Calculated properties

| formula | space group | system | method | result |
|---|---|---|---|---|
| ScNi3Ga2 | P63/mmc | (10-10) surface, 3.5 Å film | r²SCAN+rVV10 | density of states within about 0.2 eV of the Fermi level 0.693 states/eV per atom |
| ScZrCoZn | F-43m | - | optB88-vdW | density of states within about 0.4 eV of the Fermi level 0.856 states/eV per atom |
| Co₂CrTi | P4/mmm | neutral Co_Cr defect, 32-atom cell, from the pure elements | PBEsol | formation energy 0.10 eV |
| In4Ga3P6As | Cm | neutral In vacancy (site 2 of 4), 42-atom cell | PBEsol | calculated gap between filled and empty levels 0.000 eV |